r2SCAN run on ZrPdAuZn (F-43m) finished: plasma frequency = 5.37 eV, rms Fermi velocity = 5.70 ×10⁵ m/s, resistivity times mean free path = 10.2 ×10⁻¹⁶ Ω m²
r2SCAN run on Pt2Au (I4/mmm) finished: plasma frequency = 6.16 eV, rms Fermi velocity = 4.33 ×10⁵ m/s, resistivity times mean free path = 6.79 ×10⁻¹⁶ Ω m², lowest plasma frequency = 5.36 eV, highest plasma frequency = 6.52 eV, resistivity times mean free path along best axis = 6.28 ×10⁻¹⁶ Ω m²
r2SCAN run on Pr5Sn3 (P63/mcm) finished: plasma frequency = 1.53 eV, rms Fermi velocity = 2.01 ×10⁵ m/s, resistivity times mean free path = 46.5 ×10⁻¹⁶ Ω m², lowest plasma frequency = 1.49 eV, highest plasma frequency = 1.59 eV, resistivity times mean free path along best axis = 38.6 ×10⁻¹⁶ Ω m²
r2SCAN run on La4AgGa2 (R-3m) finished: plasma frequency = 2.30 eV, rms Fermi velocity = 2.42 ×10⁵ m/s, resistivity times mean free path = 24.6 ×10⁻¹⁶ Ω m², lowest plasma frequency = 2.19 eV, highest plasma frequency = 2.35 eV, resistivity times mean free path along best axis = 23.1 ×10⁻¹⁶ Ω m²
r2SCAN run on CaNi3P2 (C2/m) finished: plasma frequency = 3.05 eV, rms Fermi velocity = 3.09 ×10⁵ m/s, resistivity times mean free path = 17.6 ×10⁻¹⁶ Ω m², lowest plasma frequency = 2.55 eV, highest plasma frequency = 3.73 eV, resistivity times mean free path along best axis = 13.0 ×10⁻¹⁶ Ω m²
r²SCAN+rVV10 run on Ga1 Hf4 Se8 (R-3m) finished: plasma frequency = 2.29 eV, rms Fermi velocity = 4.04 ×10⁵ m/s, resistivity times mean free path = 39.3 ×10⁻¹⁶ Ω m², lowest plasma frequency = 0.63 eV, highest plasma frequency = 2.77 eV, resistivity times mean free path along best axis = 26.9 ×10⁻¹⁶ Ω m²
r2SCAN run on YPt2GeSi (P4/nmm) finished: plasma frequency = 4.84 eV, rms Fermi velocity = 5.83 ×10⁵ m/s, resistivity times mean free path = 12.8 ×10⁻¹⁶ Ω m², lowest plasma frequency = 3.91 eV, highest plasma frequency = 5.24 eV, resistivity times mean free path along best axis = 10.9 ×10⁻¹⁶ Ω m²
r²SCAN+rVV10 run on La5IrS4 (I4/m) finished: plasma frequency = 2.33 eV, rms Fermi velocity = 2.42 ×10⁵ m/s, resistivity times mean free path = 23.7 ×10⁻¹⁶ Ω m², lowest plasma frequency = 2.11 eV, highest plasma frequency = 2.72 eV, resistivity times mean free path along best axis = 17.4 ×10⁻¹⁶ Ω m²
r2SCAN run on Al1 B1 Ca1 Ni3 (P6/mmm) finished: plasma frequency = 3.32 eV, rms Fermi velocity = 3.41 ×10⁵ m/s, resistivity times mean free path = 18.2 ×10⁻¹⁶ Ω m², lowest plasma frequency = 2.81 eV, highest plasma frequency = 4.14 eV, resistivity times mean free path along best axis = 16.4 ×10⁻¹⁶ Ω m²
r²SCAN+rVV10 run on Mn1 Ni2 Se6 (C2/m) finished: plasma frequency = 2.45 eV, rms Fermi velocity = 4.03 ×10⁵ m/s, resistivity times mean free path = 35.1 ×10⁻¹⁶ Ω m², lowest plasma frequency = 2.36 eV, highest plasma frequency = 2.55 eV, resistivity times mean free path along best axis = 34.2 ×10⁻¹⁶ Ω m²
r2SCAN run on Fe1 Ir2 Ni1 (I4/mmm) finished: plasma frequency = 4.21 eV, rms Fermi velocity = 4.04 ×10⁵ m/s, resistivity times mean free path = 12.5 ×10⁻¹⁶ Ω m², lowest plasma frequency = 3.50 eV, highest plasma frequency = 4.52 eV, resistivity times mean free path along best axis = 11.2 ×10⁻¹⁶ Ω m²
r2SCAN run on Ag2 Al3 Y2 (Cmcm) finished: plasma frequency = 3.14 eV, rms Fermi velocity = 3.66 ×10⁵ m/s, resistivity times mean free path = 20.2 ×10⁻¹⁶ Ω m², lowest plasma frequency = 2.73 eV, highest plasma frequency = 3.74 eV, resistivity times mean free path along best axis = 15.2 ×10⁻¹⁶ Ω m²
r2SCAN run on Ca2 Pt1 Rh1 Sn4 (Amm2) finished: plasma frequency = 4.32 eV, rms Fermi velocity = 6.70 ×10⁵ m/s, resistivity times mean free path = 18.6 ×10⁻¹⁶ Ω m², lowest plasma frequency = 3.93 eV, highest plasma frequency = 4.65 eV, resistivity times mean free path along best axis = 15.3 ×10⁻¹⁶ Ω m²
r2SCAN run on Ca1 Ga1 Pd4 Zn2 (R-3m) finished: plasma frequency = 5.86 eV, rms Fermi velocity = 7.21 ×10⁵ m/s, resistivity times mean free path = 11.2 ×10⁻¹⁶ Ω m², lowest plasma frequency = 4.87 eV, highest plasma frequency = 6.29 eV, resistivity times mean free path along best axis = 9.50 ×10⁻¹⁶ Ω m²
r2SCAN run on Sc3MgC4 (Immm) finished: plasma frequency = 2.94 eV, rms Fermi velocity = 4.14 ×10⁵ m/s, resistivity times mean free path = 24.7 ×10⁻¹⁶ Ω m², lowest plasma frequency = 2.25 eV, highest plasma frequency = 3.95 eV, resistivity times mean free path along best axis = 14.3 ×10⁻¹⁶ Ω m²
r2SCAN run on Ca2 Ge5 Pt3 (Cmc21) finished: plasma frequency = 3.28 eV, rms Fermi velocity = 5.29 ×10⁵ m/s, resistivity times mean free path = 25.4 ×10⁻¹⁶ Ω m², lowest plasma frequency = 1.84 eV, highest plasma frequency = 4.76 eV, resistivity times mean free path along best axis = 12.7 ×10⁻¹⁶ Ω m²
r2SCAN run on Ir2 La1 Ta2 (I4/mmm) finished: plasma frequency = 4.53 eV, rms Fermi velocity = 5.09 ×10⁵ m/s, resistivity times mean free path = 13.0 ×10⁻¹⁶ Ω m², lowest plasma frequency = 3.56 eV, highest plasma frequency = 4.94 eV, resistivity times mean free path along best axis = 10.9 ×10⁻¹⁶ Ω m²
r2SCAN run on pyrite-type SiAs2 finished: plasma frequency = 3.08 eV, rms Fermi velocity = 6.87 ×10⁵ m/s, resistivity times mean free path = 36.3 ×10⁻¹⁶ Ω m²
r2SCAN run on Cu1 Ni1 Rh2 (I-4m2) finished: plasma frequency = 3.54 eV, rms Fermi velocity = 2.20 ×10⁵ m/s, resistivity times mean free path = 9.96 ×10⁻¹⁶ Ω m², lowest plasma frequency = 2.73 eV, highest plasma frequency = 3.89 eV, resistivity times mean free path along best axis = 8.89 ×10⁻¹⁶ Ω m²
r2SCAN run on Ti4Zn2O (Fd-3m) finished: plasma frequency = 1.38 eV, rms Fermi velocity = 1.51 ×10⁵ m/s, resistivity times mean free path = 42.0 ×10⁻¹⁶ Ω m²
r2SCAN run on Rb4Hg2O (C2/m) finished: plasma frequency = 1.91 eV, rms Fermi velocity = 4.33 ×10⁵ m/s, resistivity times mean free path = 62.4 ×10⁻¹⁶ Ω m², lowest plasma frequency = 0.90 eV, highest plasma frequency = 2.89 eV, resistivity times mean free path along best axis = 28.4 ×10⁻¹⁶ Ω m²
r²SCAN+rVV10 run on Ag1 Bi1 Se4 Sn1 (Imma) finished: plasma frequency = 0.38 eV, rms Fermi velocity = 2.13 ×10⁵ m/s, resistivity times mean free path = 894 ×10⁻¹⁶ Ω m², lowest plasma frequency = 0.32 eV, highest plasma frequency = 0.43 eV, resistivity times mean free path along best axis = 759 ×10⁻¹⁶ Ω m²
r2SCAN run on BaCa2Ag (Cmcm) finished: plasma frequency = 2.72 eV, rms Fermi velocity = 3.53 ×10⁵ m/s, resistivity times mean free path = 25.0 ×10⁻¹⁶ Ω m², lowest plasma frequency = 2.54 eV, highest plasma frequency = 2.97 eV, resistivity times mean free path along best axis = 21.0 ×10⁻¹⁶ Ω m²
r2SCAN run on Ag1 Al1 Mg1 Zn1 (F-43m) finished: plasma frequency = 7.62 eV, rms Fermi velocity = 11.3 ×10⁵ m/s, resistivity times mean free path = 9.96 ×10⁻¹⁶ Ω m²
r2SCAN run on La2 Pd3 Si4 Zn1 (P-4m2) finished: plasma frequency = 4.62 eV, rms Fermi velocity = 6.66 ×10⁵ m/s, resistivity times mean free path = 15.8 ×10⁻¹⁶ Ω m², lowest plasma frequency = 2.84 eV, highest plasma frequency = 5.29 eV, resistivity times mean free path along best axis = 12.2 ×10⁻¹⁶ Ω m²
r2SCAN run on Al5 Mn1 (Pmma) finished: plasma frequency = 3.94 eV, rms Fermi velocity = 4.95 ×10⁵ m/s, resistivity times mean free path = 17.7 ×10⁻¹⁶ Ω m², lowest plasma frequency = 2.51 eV, highest plasma frequency = 5.64 eV, resistivity times mean free path along best axis = 9.56 ×10⁻¹⁶ Ω m²
r²SCAN+rVV10 run on La4 N1 Sb1 Se2 (Cmcm) finished: plasma frequency = 2.07 eV, rms Fermi velocity = 2.90 ×10⁵ m/s, resistivity times mean free path = 34.6 ×10⁻¹⁶ Ω m², lowest plasma frequency = 1.41 eV, highest plasma frequency = 2.39 eV, resistivity times mean free path along best axis = 27.2 ×10⁻¹⁶ Ω m²
r2SCAN run on Ge1 Mo1 Pt2 Si2 (Pmc21) finished: plasma frequency = 3.59 eV, rms Fermi velocity = 6.34 ×10⁵ m/s, resistivity times mean free path = 25.1 ×10⁻¹⁶ Ω m², lowest plasma frequency = 2.51 eV, highest plasma frequency = 4.14 eV, resistivity times mean free path along best axis = 19.5 ×10⁻¹⁶ Ω m²
r2SCAN run on Ni3 Pt1 Si4 Y2 (P-4m2) finished: plasma frequency = 4.73 eV, rms Fermi velocity = 5.78 ×10⁵ m/s, resistivity times mean free path = 13.5 ×10⁻¹⁶ Ω m², lowest plasma frequency = 4.02 eV, highest plasma frequency = 5.05 eV, resistivity times mean free path along best axis = 11.7 ×10⁻¹⁶ Ω m²
r2SCAN run on Au3SnSb2 (I4/mmm) finished: plasma frequency = 7.78 eV, rms Fermi velocity = 12.4 ×10⁵ m/s, resistivity times mean free path = 10.7 ×10⁻¹⁶ Ω m², lowest plasma frequency = 3.62 eV, highest plasma frequency = 9.17 eV, resistivity times mean free path along best axis = 7.84 ×10⁻¹⁶ Ω m²
r2SCAN run on Ag1 S4 Sn1 Zr1 (Imma) finished: plasma frequency = 2.41 eV, rms Fermi velocity = 4.00 ×10⁵ m/s, resistivity times mean free path = 38.3 ×10⁻¹⁶ Ω m², lowest plasma frequency = 1.75 eV, highest plasma frequency = 3.07 eV, resistivity times mean free path along best axis = 27.6 ×10⁻¹⁶ Ω m²
r2SCAN run on Fe1 Mn2 Ta3 (P4/mmm) finished: plasma frequency = 3.90 eV, rms Fermi velocity = 3.72 ×10⁵ m/s, resistivity times mean free path = 14.6 ×10⁻¹⁶ Ω m², lowest plasma frequency = 3.85 eV, highest plasma frequency = 3.93 eV, resistivity times mean free path along best axis = 13.9 ×10⁻¹⁶ Ω m²